Calculations on the band of the bend of OH bonded to two Zn (mixed with the bend of OH bonded to Ga; the higher in wavenumber of 2 such; one mode per cell) at the reacting site after the step O-H* + AlMe3 → O-AlMe2* + CH4 on amorphous InGaZnO4 with 6.9 OH per nm² (1.2 nm² cell) with r²SCAN+rVV10 (remark: not checked against measurements; one small patch, and a learned potential made the glass; the product may have lower forms) yield an infrared intensity (per cell, field normal to the surface) of 0.4 km/mol.
With HSE06-D3(BJ)//r²SCAN+rVV10, we obtain for the etch step (*Ge)SiH2F → *GeF + SiH2(g) (SiH2 leaving) on Ge(111), with one H on each top Ge atom (1.25 nm² cell) (remark: its k-points omit Γ, so the gap may be too wide) a calculated gap of the thin slab with its surface states (before the step) of 1.82 eV, a highest occupied level of the slab (before the step, relative to vacuum) of -4.97 eV and a lowest unoccupied level of the slab (before the step, relative to vacuum) of -3.15 eV.
With DFT-HSE06, we obtain for V_O+NH near the interface of amorphous HfO2 on amorphous SiO2 (5.5 Å into the a-SiO2 from interface 1) (remark: one site in one model) a net spin moment (charge state 0) of 0.00 μB.
With DD-PBE0 on HSE06 geometries, we obtain for Tc on the Zr site in baddeleyite (O2Zr) (charge +2, spin 1/2, about C1 symmetry, nucleus: Zr with 7 O at 2.04 to 2.27 Å, 3.44 Å from the atom with the most spin) (remark: not checked against measurements) a quadrupole coupling eQVzz/h of ⁹¹Zr of -32.3 MHz.
Calculations on gaseous Al(NEt2) (name: (diethylamido)aluminium) with G0W0@ωB97X-D3(BJ)//ωB97X-D3(BJ) yield a binding energy of occupied level 1 (counted from the highest, with levels of like energy grouped) of 8.0 eV.
Calculations on [Bi(C2HO4)(H2O)6]²⁺(aq) (dodecahedral, singlet, ligand bound by 2 carboxyl O, protonated at carboxyl O; ligand, in any protonation state: oxalate) with B3LYP-D4/C-PCM with no outer waters yield a highest harmonic wavenumber of 3820 cm-1.
With r²SCAN molecular dynamics, we obtain for one impact of a neutral 50 eV Ar atom on SiO2 α-quartz (0001) with 9.7 geminal Si–OH per nm², following replacement of 6.3 OH per nm² with F (incidence angle 0°, b = 0.42 Å from the topmost F and b = 1.70 Å from H 0.1 Å below the top, T_slab = 0 K, depth below the uppermost host atom, negative above) (remark: the total energy wasn't well conserved; one trajectory, not a mean) a kinetic energy of the projectile (at 0.8 fs) of 50.01 eV, a kinetic energy of the projectile (at 5 fs) of 49.85 eV, a kinetic energy of the projectile (at 9.2 fs) of 48.00 eV, a kinetic energy of the projectile (at 13.5 fs) of 36.20 eV, a kinetic energy of the projectile (at 16.2 fs) of 23.31 eV and a kinetic energy of the projectile (at 20.2 fs) of 11.96 eV.
With DFT-r2SCAN, we obtain for Ni2Si (space group Pnma) (Co2Si prototype, b < a < c setting, [001] tensile loading, other stresses relaxed to zero) (remark: this method missed its lab check) an ideal tensile strength (first peak of the true stress) of 16.2 GPa and a ratio of the ideal strength to the Young's modulus of 0.064.
Calculations on Cu diffusion along the coincidence interface of Ru(0001) with Al-terminated α-Al2O3(0001) (matched at 3:1 surface cells, rotated by 30°, Al2O3 strained by -1.6% and -1.6%) with DFT-PBEsol (remark: the same calculation in r2SCAN missed its lab check; an idealized interface; the cell's two interfaces act on each other across the thin layer) yield an activation energy including any defect formation (along [2-1-10]) of 3.50 eV and an activation energy including any defect formation (along [01-10]) of 3.50 eV.
With ωB97M-V//ωB97X-D3(BJ), we obtain for the gas-phase insertion SnCl4 + SiHCl → Sn(SiHCl2)Cl3 a reaction enthalpy at 298 K of -226.9 kJ/mol, a Gibbs energy of reaction at 100 °C and 1 bar of -169.9 kJ/mol, a Gibbs energy of reaction at 200 °C and 1 bar of -153.5 kJ/mol, a Gibbs energy of reaction at 300 °C and 1 bar of -137.2 kJ/mol and a Gibbs energy of reaction at 400 °C and 1 bar of -120.9 kJ/mol.
Calculations on P substitution for Ti at the (101) TB of C54 TiSi2 (areal solute density 1/0.80 nm⁻², indices referred to a cell with a < b < c) with DFT-PBEsol (remark: not checked against measurements) yield a Rice-Wang change in the work of separation per solute atom (negative if embrittling) (solute at its most stable site on either fracture surface) of -2.68 eV.
Calculations on the reaction SiH2Cl2* → SiHCl2* + H* on Co/Si-terminated CoSi(100) precovered with 3.4 CH2CHCH2 per nm² (1.17 nm² cell) with harmonic transition-state theory on r²SCAN+rVV10//rev-vdW-DF2 (remark: the same calculation in rev-vdW-DF2 missed its lab check on clean surfaces' barriers; the layer rearranges into a higher form than its reference, and a lower one may exist; an adsorbed state may be short-lived; it may split as it lands; the slab's lower magnetic state isn't used) yield a log10 of the forward rate constant in s⁻¹ (200 °C) of 11.2, a log10 of the forward rate constant in s⁻¹ (300 °C) of 11.6 and a log10 of the forward rate constant in s⁻¹ (400 °C) of 11.9.
With r²SCAN with HSE06 band edges, we obtain for Si at an interstitial site in rhombohedral AlLaO3 (chemical potentials referenced to the elemental phases) (remark: a lower state may be missing; an unsure finite-size correction; not checked against measurements) a formation energy with Fermi level in mid gap of 5.04 eV and a most stable charge with Fermi level in mid gap of 4 e.
With DFT-HSE06, we obtain for Ce on the Si site in alpha-N4Si3 (space group P31c) (6c Wyckoff site, 4 N neighbors at an average of 1.74 Å, chemical potentials referenced to the elemental phases (Δμi = 0)) (remark: a hybrid suits this metal reservoir poorly; not checked against measurements) a formation energy with Fermi level in mid gap of 2.07 eV, a most stable charge with Fermi level in mid gap of -1 e, a formation energy with Fermi level at valence band top (charge +2) of 0.26 eV, a formation energy with Fermi level at valence band top (charge 0) of 2.23 eV, a formation energy with Fermi level at valence band top (charge -1) of 5.13 eV and a formation energy with Fermi level at valence band top (charge -2) of 10.58 eV.
With DFT-r2SCAN, we obtain for NbSi2 (space group P6222) (C40-type structure, fully relaxed shear deformation in the (11-20)[0001] system) a distance between the Si-Si neighbours that the load stretches most (at 0% shear strain) of 2.557 Å, a distance between the Si-Si neighbours that the load stretches most (at 1.4% shear strain) of 2.567 Å, a distance between the Si-Si neighbours that the load stretches most (at 3.5% shear strain) of 2.582 Å, a distance between the Si-Si neighbours that the load stretches most (at 7% shear strain) of 2.607 Å, a distance between the Si-Si neighbours that the load stretches most (at 10.5% shear strain) of 2.636 Å and a distance between the Si-Si neighbours that the load stretches most (at 14% shear strain) of 2.666 Å.
With PBE0-D3(BJ)/SMD//B3LYP-D4, we obtain for OH⁻-mediated Ge–Si bond scission in the SiGe model cluster Ge(SiH3)2F-SiH3 in water (3 additional explicit water molecules, 1 M etchant, associative mechanism) (remark: this method missed its lab check; no saddle was found, so a constrained structure stands in for it) a Gibbs energy of the second transition state relative to the separated reactants (Ge-Si breaks, 25 °C) of 98.2 kJ/mol.
Calculations on the Si-Ti pair (Si_{C}–Ti_{Si}) in 4H-CSi (4H polytype, charge +1, spin 1/2, on the quasi-cubic site of C and the quasi-cubic site of Si, about C3v symmetry, nucleus: C with 4 Si at 1.97 to 2.00 Å and 1 Ti at 2.16 Å, 4.66 Å from the atom with the most spin) with r²SCAN on HSE06 geometries yield a net spin on the atom (in its Voronoi cell) of 0.025 electrons.
Calculations on a Ga atom (bonded to 4 O; 3.74 Å from the defect) at an O vacancy with one H 2.8 Å away (charge -1; as H on metal; the missing O was bonded to 2 Ga and 1 Zn; the metals nearest to the vacant site are Ga at 1.5 Å, Ga at 1.5 Å, Zn at 2.6 Å, Ga at 3.5 Å and Zn at 3.5 Å) in amorphous Ga-Zn oxide (Ga:Zn = 2:1) with DFT-r2SCAN (remark: such values missed their lab check; a learned potential made the glass; metals trap two of the electrons) yield a quadrupole coupling C_Q of ⁷¹Ga of 12.7 MHz and a field-gradient asymmetry η of 0.80.
Calculations on the Si–Si cleavage step in silicon wet etching by aqueous HF2⁻ with NH4⁺ (cluster model Si(SiH3)F2-SiH3) (1 M pre-complexed etchant, +3 explicit H2O, associative route) with ωB97M-V/C-PCM//B3LYP-D4 (remark: this method missed its lab check; rough, as its top isn't a saddle; B3LYP-D4 and ωB97M-V disagree, so the saddle may be misplaced) yield a log10 of the Eyring rate per bond in s⁻¹ (25 °C, 1 mol/L of preassociated etchant) of 0.6.
Calculations on Fe migration by the vacancy mechanism in Au (space group Fm-3m) (on Au's site, paired with a vacancy of Au) with PBEsol on r²SCAN geometries (remark: the same calculation in r2SCAN missed its lab check on differences between solutes) yield an activation energy of diffusion with equilibrium vacancies of 1.60 eV and an activation energy of diffusion at a fixed vacancy concentration of 0.95 eV.
With RPBE, we obtain for a lone W adatom on the Ga-alloyed Cu(100) surface, with Ga in 25% of top-layer sites (remark: the same calculation in r2SCAN+rVV10 missed its lab check on metal adatoms; the adatom is metastable, as it's lower once it enters or rearranges the surface; functionals disagree on its spin; the added element's arrangement is assumed) an adsorption energy from the free atom (negative if bound) of -3.029 eV.
Calculations on the vapor-phase ligand metathesis of CoCl2 with AlI3 giving CoClI and AlClI2 with ωB97X-D3(BJ) yield a reaction entropy at 298 K and 1 bar of 16.5 J/(mol K) and a zero-point contribution to the reaction enthalpy of 0.4 kJ/mol.
With r²SCAN molecular dynamics, we obtain for a recoiling Ga atom in GaN (space group P63mc) (wurtzite phase, 51.4 eV PKA bonded to 4 N, 192 atoms, T = 0 K, launched ~3° off [000-1] and 69° off the vector to a bonded neighbor, aimed to miss the N atom 3.2 Å ahead by 0.2 Å, one MD run) a potential energy over the perfect crystal's (at 57.84 fs) of 30.15 eV, a potential energy over the perfect crystal's (at 87.29 fs) of 35.43 eV, a potential energy over the perfect crystal's (at 129.34 fs) of 40.73 eV, a potential energy over the perfect crystal's (at 194.68 fs) of 23.18 eV, a potential energy over the perfect crystal's (at 289.07 fs) of 24.74 eV and a potential energy over the perfect crystal's (at 434.8 fs) of 21.95 eV.
With rev-vdW-DF2 with HSE06 band edges, we obtain for Au at an interstitial site in ceria (CeO2) (space group Fm-3m) (chemical potentials referenced to the elemental phases) (remark: a lower state may be missing; not checked against measurements) a formation energy with Fermi level in mid gap of 4.49 eV and a most stable charge with Fermi level in mid gap of 1 e.
Calculations on Mo(HBr)(NH2)Br* → Mo(NH2)Br* + HBr* on the Mo/N-terminated β-Mo2N(001) surface with rev-vdW-DF2 yield a Mo-Br distance in the transition state (breaking bond) of 3.29 Å, a magnitude of the transition state's imaginary frequency (rigid slab) of 41 cm-1, a net Bader charge on the adsorbate in the transition state of -0.54 e and a zero-point correction to the forward barrier of -0.02 eV.
Calculations on La-for-Hf substitution at the (010)-plane 180° ferroelectric domain wall in o-phase (Pca2_1) HfO2 (with the tetragonal pattern reversed and the polar layers in register, which is locally Pbca, at -2% biaxial strain across the polar axis, charge -1, defect at (0, 0, 0) of the non-polar parent's cell, one defect per 52 Å² of wall, wall moving with oxygen crossing the cation plane) with r²SCAN on r²SCAN+rVV10 geometries (remark: not checked against measurements; uncorrected for its images' field, which can attract the wall) yield a barrier for the wall to step through the defect (easier direction) of 0.775 eV, a barrier for the wall to step through the defect (harder direction) of 0.882 eV, a highest overall climb for the wall to pass the defect (easier direction) of 0.921 eV and a highest overall climb for the wall to pass the defect (harder direction) of 0.987 eV.
Calculations on the Zn-H pair (Zn_{Al}–H_{i}) in α-Al2O3 (space group R-3c) (total spin moment of 1 μB in the -1 charge state and 0 μB in the -2 charge state) with HISS (remark: one charge is never the lowest (negative U); the pair isn't bound at some charges; such values missed their lab check) yield a relaxation energy (charge -1, from the geometry of charge -2) of 2.21 eV, a Huang Rhys factor (charge -1, from the geometry of charge -2) of 44, an effective phonon energy (charge -1, along the -1/-2 configuration coordinate) of 45 meV, a relaxation energy (charge -2, from the geometry of charge -1) of 2.30 eV, a Huang Rhys factor (charge -2, from the geometry of charge -1) of 41 and an effective phonon energy (charge -2, along the -1/-2 configuration coordinate) of 51 meV.
With DFT-r2SCAN, we obtain for a silicon vacancy close to the Si(001)/Si4O5N2 interface (1.0 Å deep in Si, measured from interface 1) (remark: one site in one model; one charge is only metastable; a nearby site is lower; a lower state of another sort isn't counted; the same calculation in HSE06 missed its lab check) a transition level above valence band of Si (0/-1) of 1.06 eV and a transition level above valence band of Si (-1/-2) of 1.18 eV.
With LAK on r²SCAN geometries, we obtain for an O atom (bonded to 2 Ga and 1 Zn at 1.82 to 2.10 Å) in amorphous 1:3:6 indium-gallium-zinc oxide (quenched, defect-free, sample ID 5) (remark: such values missed their lab check; a learned potential made the glass) a quadrupole coupling C_Q of ¹⁷O of 5.79 MHz.
Calculations on the reaction [CH3][N]1[SiH]2[N]([CH3])[C]12[CH3]* → cyclo[C(CH3)N(CH3)SiHN(CH3)]* on Ni/Si-terminated NiSi(010) (axes b < a < c) with optB88-vdW//rev-vdW-DF2 (remark: the same calculation in rev-vdW-DF2 missed its lab check; it probably has a faster way to split; an earlier saddle may be higher; further bonds break past the saddle) yield an energy of the transition state relative to the gas-phase reactant of -3.20 eV.
Calculations on a metal with a share of the trapped electrons at interstitial H (charge -1; with two electrons trapped on metals) in a-In-Zn-O (cation ratio In:Zn = 1:3) with r²SCAN ΔSCF (remark: not checked against measurements; a learned potential made the glass; without the cell's charged background, about 0.2 eV higher per unit of positive charge; most sites may ionize in a larger cell; most sites include a lasting rearrangement of the glass; most sites are probably less stable than at charge +1) yield a core-level In 3d binding-energy shift (relative to its element's mean in the defect-free film, mean over 25 sites where that is In) of -0.52 eV, a core-level In 3d binding-energy shift (relative to its element's mean in the defect-free film, lowest of 25 sites where that is In) of -0.87 eV, a core-level In 3d binding-energy shift (relative to its element's mean in the defect-free film, highest of 25 sites where that is In) of -0.18 eV, a core-level In 3d binding-energy shift (relative to its element's mean in the defect-free film, mean over the 7 sites where it's bonded to 3 O) of -0.55 eV, a core-level In 3d binding-energy shift (relative to its element's mean in the defect-free film, mean over the 15 sites where it's bonded to 4 O) of -0.53 eV and a core-level In 3d binding-energy shift (relative to its element's mean in the defect-free film, mean over the 3 sites where it's bonded to 5 O) of -0.37 eV.
Calculations on N-on-O substitutional defect near the amorphous HfO2/amorphous InGaZn4O7 heterointerface (1.7 Å into the amorphous HfO2 from interface 2, at a site bonded to 3 Hf, Fermi level at the VBM of amorphous InGaZn4O7, against N2 molecules and O2 molecules) with HISS (remark: one site in one model; includes a wider rearrangement of the stack; not converged with the cell's size; its depth differs with its charge; not checked against measurements) yield a formation energy (charge +2) of 0.36 eV.